* MgBe4SSe4 (space group R3m), +3% biaxial strain in the (10-10) plane, other dimensions held: EV93 electron band mass 0.44 mₑ
* monoclinic SrTa₂O₆ (space group C2/m), (100)-plane biaxial strain: +1.5%: HSE06 electron band mass 1.11 mₑ